Compound	Space group	System	Method	Remark	Result
Ru<sub>3</sub>GeSi<sub>2</sub>	P4/mmm	-	LDA (VWN)	-	N(E) within ~0.2 eV of E<sub>F</sub> 0.154 states/eV per atom
Ge<sub>5</sub>Si<sub>2</sub>C	P3m1	-1.5% uniaxial deformation along [11-20]	WC	-	N(E) within ~0.2 eV of E<sub>F</sub> 0.091 states/eV per atom
SbBP<sub>2</sub>	P3m1	-	HSEsol	-	calculated bandgap 0.00 eV
Na<sub>3</sub>HF<sub>2</sub>	Immm	-1.6% uniaxial deformation along [001]	WC	-	calculated bandgap 4.55 eV
Pb<sub>2</sub>Zn<sub>3</sub>S<sub>2</sub>Te<sub>3</sub>	R3m	-	r2SCAN+rVV10	-	average electron effective mass 0.52 m_e
TaIrSi	F-43m	-	BEEF-vdW	without LO-TO splitting	highest-frequency Γ mode without LO–TO splitting 277 1/cm
Ru<sub>4</sub>NiPd<sub>3</sub>P<sub>4</sub>	P-43m	-	LDA	doubtful: it includes the strain energy of another functional's geometry	ΔH<sub>f</sub> -0.51 eV per atom
Ga<sub>3</sub>AlP<sub>2</sub>Sb<sub>2</sub>	Pmm2	-	LDA	-	min. optical phonon freq. at Γ (imag. as negative) 47.41 1/cm
Al<sub>2</sub>Ru	Pmmm	-	PBEsol	-	ρ(300 K) 8.8 μΩ·cm
Fe6ZnGe	P4/mmm	+0.8% biaxial strain in the (001) plane	PBEsol+SOC	-	magnetic moment per atom 1.75 μ_B/atom
NaAgTl<sub>2</sub>S<sub>2</sub>Se<sub>2</sub>	C2	-	PBEsol	doubtful: the cell and its end members may not have kept one structure	excess enthalpy over a mechanical mixture of I212121 AgTlSSe and I212121 NaTlSSe 6.362 meV per atom
Pd<sub>2</sub>AgSn<sub>2</sub>	P-3m1	-	LDA	-	N(E) within ~0.2 eV of E<sub>F</sub> 0.301 states/eV per atom
Ga4Se3S5	P1	-	LDA	-	average volume per atom 21.4 Å³ per atom
KSnBrI<sub>2</sub>	P2<sub>1</sub>/m	-	LDA	-	ΔH<sub>f</sub> -1.29 eV per atom
Ga3AlAsSb3	Pmm2	+2.4% biaxial strain in the (100) plane, other dimensions held	HSE06	-	calculated direct gap E<sub>g</sub>,dir 0.516 eV; strain energy E<sub>s</sub> 14.10 meV per atom; avg. in-plane stress (+ = tension) 3.127 GPa
SnO2	P3221	-	r2SCAN+D3(BJ)-ATM	-	maximum zone-centre vibrational frequency of the computational cell 786.4 1/cm
rhombohedral potassium metaniobate	R3m	+0.5% uniaxial deformation along [1-100]	AM05	doubtful: the cells may differ in a second way, such as a distortion that only some of them made, so their differences needn't come from the stated change	calculated direct gap E<sub>g</sub>,dir 3.161 eV
IrPt	Pmma	-	PBEsol	-	min. optical phonon freq. at Γ (imag. as negative) 69.68 1/cm
Nb<sub>3</sub>MoS<sub>5</sub>Se<sub>3</sub>	P3m1	-	MS-PBEl	doubtful: it includes the strain energy of another functional's geometry	ΔH<sub>f</sub> -0.84 eV per atom
caesium lead bromide	I4/mcm	-	HSE06	-	calculated direct gap E<sub>g</sub>,dir 2.516 eV
Ti4Pt3NiGe4	R3m	-	PET-OMat-S (machine-learned potential)	-	G<sub>VRH</sub> 61.88 GPa; VRH Young's modulus 163.0 GPa; elastic stiffness constant C<sub>11</sub> 238.9 GPa; elastic stiffness constant C<sub>12</sub> 109.3 GPa; elastic stiffness constant C<sub>13</sub> 95.69 GPa; elastic stiffness constant C<sub>33</sub> 255.9 GPa
WAu<sub>2</sub>Ag	P4/mmm	-	AM05	-	calculated bandgap 0.00 eV
Ti3NiPd2Ge3	Amm2	-	MACE-MPA-0 (machine-learned potential)	-	average volume per atom 15.2 Å³ per atom
SrCa3Te2S2	Cmmm	-	v2-sregTM	-	orientationally averaged effective hole mass (harmonic average) 0.416 m_e
Ti<sub>3</sub>Cu<sub>2</sub>Al<sub>3</sub>	P3m1	-	PBEsol	-	elastic stiffness constant C<sub>13</sub> 54.41 GPa; elastic stiffness constant C<sub>33</sub> 234.8 GPa; elastic stiffness constant C<sub>44</sub> 49.23 GPa; largest local spin magnetic moment μ<sub>spin</sub> 0.562 μB; Poisson's ratio (Voigt–Reuss–Hill average) 0.298; longitudinal wave velocity of the polycrystalline aggregate 6.131 km/s
Mg<sub>3</sub>Cu<sub>3</sub>Ge	R-3m	-	PET-MAD-S 1.6 (machine-learned potential)	-	ΔH<sub>f</sub> 0.01 eV per atom
AuGe	P6<sub>3</sub>/mmc	-	r2SCAN	-	average volume per atom 19.6 Å³ per atom
AgAlSn	F-43m	lattice fixed to that of PtAlSn	r2SCAN	-	ρ(300 K) 15.3 μΩ·cm
ZrTi<sub>2</sub>Ru<sub>3</sub>	P4/mmm	-	PET-MAD-S 1.6 (machine-learned potential)	-	ΔH<sub>f</sub> -0.78 eV per atom
Mo<sub>3</sub>WO<sub>12</sub>	P1	under biaxial strain of -1.5% in the (001) plane	r2SCAN	-	strain energy E<sub>s</sub> 1.730 meV per atom; avg. in-plane stress (+ = tension) -1.475 GPa
HgGeSb<sub>2</sub>	R-3m	-	PBEsol	-	ΔH<sub>f</sub> 0.10 eV per atom
Ba<sub>2</sub>NF	R-3m	under biaxial strain of +2.4% in the (0001) plane	HSEsol+SOC	-	calculated direct gap E<sub>g</sub>,dir 1.774 eV